the elementary step HCHO* → HCO* + H* on EtCp-covered Mo(110) (2.3 EtCp nm⁻²) (A = 1.75 nm²) was studied in harmonic transition-state theory on r2SCAN+rVV10//rev-vdW-DF2 (remark: the same calculation in rev-vdW-DF2 missed its lab check on clean surfaces' barriers), where its log10 of the forward rate constant in s⁻¹ (200 °C) equals 6.6, its log10 of the forward rate constant in s⁻¹ (300 °C) equals 7.8, its log10 of the forward rate constant in s⁻¹ (400 °C) equals 8.6 and its log10 of the backward rate constant in s⁻¹ (300 °C, per site at unit coverages) equals 3.8.
A Zn atom (bonded to 5 O; 2.87 Å from the defect) at an O vacancy (charge +2; the missing O was bonded to 3 In; nearest metals In at 2.2 Å, In at 2.4 Å, In at 2.7 Å, Zn at 2.9 Å and In at 3.4 Å) in amorphous In-Zn mixed oxide with a molar In-to-Zn ratio of 5:1 was studied in r2SCAN meta-GGA (remark: such values missed their lab check; a learned potential made the glass), where its quadrupole coupling C_Q of ⁶⁷Zn equals 12.4 MHz and its field-gradient asymmetry η equals 0.53.
Within rev-vdW-DF2//r2SCAN+rVV10, the reaction Zr* + 4 F* + 3 H2O(g) → Zr vacancy + ZrF(OH)3(g) + 3 HF(g) at a top Zr atom (originally bonded to 6 F) on β-ZrF$_{4}$(100) surface (cell area 1.54 nm²) (remark: r2SCAN+rVV10 missed its lab check on which materials etch) is found to have an overall reaction energy per atom removed of 4.21 eV.
Within DFT (PBEsol), HfO$_{2}$:Ca,W (6.25 and 6.25 cat%, respectively) in the monoclinic P21/c phase (cell and ions relaxed to zero stress, single Hf$_{28}$Ca$_{2}$W$_{2}$O$_{64}$ SQS cell) (remark: not checked against measurements) is found to have an energy relative to the polar Pca21 phase of -49.0 meV per formula unit.